Computed values

Compound	Space group	Method	Result	experiment
SnPd7Sb2	No. 139	r2SCAN	lattice parameter along the a axis 4.026 Å; cell length c 22.13 Å	-
Ba5Ag3	Fmmm	r2SCAN	lattice parameter along the a axis 12.47 Å; lattice constant b 12.47 Å; cell length c 17.02 Å	-
MnK2I2Cl4	No. 139	PBEsol	E_f -1.29 eV/atom	-
wurtzite BeO	-	TASK	strong-absorption edge at α = 10 × 10⁴ cm⁻¹ 10.13 eV; reflectance at 589 nm 5.333 %; n at 589 nm 1.601; imaginary part of the refractive index at 589 nm 0.000; n at 193 nm 1.682; imaginary part of the refractive index at 193 nm 0.000	refractive index 1.72 (hexagonal, at 589 nm)